Computed values

Ge4Sn in R3m; MN15-L (remark: doubtful: the run may have ended in a false, metastable or unconverged electronic or spin state); D(E) averaged from about 0.2 eV below to about 0.2 eV above EF 0.275 states/eV per atom
PtTa5 in Cmmm; r2SCAN+SOC; D(E) averaged from about 0.2 eV below to about 0.2 eV above EF 0.744 states/eV per atom
TaWMo2N4 in Pmm2; MS-PBEl; D(E) averaged from about 0.2 eV below to about 0.2 eV above EF 0.467 states/eV per atom
PdNb2S4Se2 in C2/m; HSE12s; D(E) averaged from about 0.2 eV below to about 0.2 eV above EF 0.144 states/eV per atom
Cu2Pt3 in R-3m, pressurized to 8 GPa; HSE (remark: doubtful: the average over energy may be far from the value at the Fermi level itself, and can even change the other way); D(E) averaged from about 0.2 eV below to about 0.2 eV above EF 0.467 states/eV per atom
Hf2TiMnAl3 in P6mm, +2% uniaxial strain along [11-20]; r2SCAN+rVV10 (remark: doubtful); D(E) averaged from about 0.2 eV below to about 0.2 eV above EF 0.465 states/eV per atom; electron spin polarization in an energy window around EF 36.69 %; maximum atom-resolved spin moment 3.407 μB; strain energy Es 3.615 meV/atom; uniaxial stress σ (positive in tension) 3.362 GPa
Al2PtNi in P4/mmm, under uniaxial strain of +1.6% in the [001] direction; HSE; D(E) averaged from about 0.2 eV below to about 0.2 eV above EF 0.326 states/eV per atom; mean Fermi speed 8.452 10⁵ m/s; strain energy Es 1.178 meV/atom; uniaxial stress σ (positive in tension) 1.470 GPa
AlNiPdHf in P63mc; r²SCAN; D(E) averaged from about 0.2 eV below to about 0.2 eV above EF 0.551 states/eV per atom
TiRh2 in Cmmm, +1% biaxial strain in the (001) plane; BLYP; D(E) averaged from about 0.2 eV below to about 0.2 eV above EF 0.761 states/eV per atom; strain energy Es 2.392 meV/atom; mean biaxial stress (tension positive) 2.360 GPa
HfTiNb8 in Cmmm; OFR2; D(E) averaged from about 0.2 eV below to about 0.2 eV above EF 1.543 states/eV per atom
indium metal in P63/mmc, initially P63/mmc; sX-LDA (remark: doubtful: the k-mesh, or the interpolation on it, may be too coarse); D(E) averaged from about 0.2 eV below to about 0.2 eV above EF 0.417 states/eV per atom
AlZnHf4O2 in P-6m2; HISS+SOC; D(E) averaged from about 0.2 eV below to about 0.2 eV above EF 0.525 states/eV per atom
Cu2Zn3Y in Cmmm; r2SCAN+rVV10; D(E) averaged from about 0.2 eV below to about 0.2 eV above EF 0.454 states/eV per atom
TaTi2C2 in C2/c; HSE; D(E) averaged from about 0.2 eV below to about 0.2 eV above EF 0.318 states/eV per atom
CaSc2Te3 in P-3m1, on the lattice of CaY2Te3; vdW-DF-C09; D(E) averaged from about 0.2 eV below to about 0.2 eV above EF 0.498 states/eV per atom
cubic zirconium trialuminide, pressurized to 12 GPa; GGA-PBEsol; D(E) averaged from about 0.2 eV below to about 0.2 eV above EF 0.421 states/eV per atom; mean Fermi speed 7.451 10⁵ m/s
Ga3AgSc2 in P3m1; PBEsol+SOC; D(E) averaged from about 0.2 eV below to about 0.2 eV above EF 0.297 states/eV per atom
ω-titanium, under uniaxial strain of +1.5% in the [0001] direction; SCAN; D(E) averaged from about 0.2 eV below to about 0.2 eV above EF 0.869 states/eV per atom; mean Fermi speed 2.371 10⁵ m/s; strain energy Es 2.397 meV/atom; uniaxial stress σ (positive in tension) 3.638 GPa
W2P3 in P-6m2; GGA-PBEsol; D(E) averaged from about 0.2 eV below to about 0.2 eV above EF 0.242 states/eV per atom; G_VRH 97.91 GPa; Hill Young's modulus EH 251.3 GPa; elastic constant C11 281.8 GPa; elastic constant C12 85.81 GPa; elastic constant C13 160.6 GPa
LaTi2Ga4 in I4/mmm; SCAN; D(E) averaged from about 0.2 eV below to about 0.2 eV above EF 0.817 states/eV per atom
WVNbSi6 in Fmm2; DFT-LDA; D(E) averaged from about 0.2 eV below to about 0.2 eV above EF 0.323 states/eV per atom
SnGe2C in R3m, pressurized to 4 GPa; DFT-LDA; D(E) averaged from about 0.2 eV below to about 0.2 eV above EF 0.048 states/eV per atom
InNi2Al in P63/mmc; r²SCAN; D(E) averaged from about 0.2 eV below to about 0.2 eV above EF 0.424 states/eV per atom
Hf3TiC2N2 in Pmm2, on the lattice of Hf3ZrC2N2; HSE; D(E) averaged from about 0.2 eV below to about 0.2 eV above EF 0.192 states/eV per atom